Computed values

Task: estimate the r²SCAN result for monoclinic Ta$_{3}$Si$_{5}$P [C2].
Answer: heat of formation -0.45 eV per atom

Q: What does rev-vdW-DF2 give for TlCdO2Cl [R-3m]?
A: The heat of formation is -0.92 eV per atom.

Q: What does r²SCAN+rVV10 give for Gd2O2Br [I4/mmm]?
A: The heat of formation is -3.15 eV per atom.

Q: What does r²SCAN+rVV10 give for cubic barium nickel carbide (BaNi$_{6}$C$_{2}$) [Fd-3m]?
A: The heat of formation is 0.01 eV per atom.

Q: What does GGA-PBE give for tetragonal FeCoPt intermetallic [I4mm]?
A: The heat of formation is -0.08 eV per atom.

Task: estimate the r²SCAN+rVV10 result for tetragonal radium silver sulfide (RaAg$_{2}$S$_{2}$) [I4$_{1}$/amd].
Answer: heat of formation -0.99 eV per atom

Q: What does GGA-PBE give for trigonal SrGe$_{2}$?
A: The heat of formation is -0.50 eV per atom.

Q: What does HSE give for β-NaGaO$_{2}$?
A: The heat of formation is -1.94 eV per atom.